[PBEsol] Dy2CuGa (P4/mmm, #123), uniaxially strained by -1.5% along [001] (remark: not the ground state): electronic DOS in a window of about ±0.2 eV centered on the Fermi energy = 4.785 states/eV per atom, average band velocity magnitude at EF = 0.590 10⁵ m/s, spin polarization P close to the Fermi level = -84.90 %, largest local spin magnetic moment μ_spin = 4.676 Bohr magnetons, total energy per atom referenced to zero strain = 0.728 meV atom⁻¹, uniaxial stress σ (positive in tension) = -0.746 GPa
[HSE06] CdYCu4 (F-43m): electronic DOS in a window of about ±0.2 eV centered on the Fermi energy = 0.333 states/eV per atom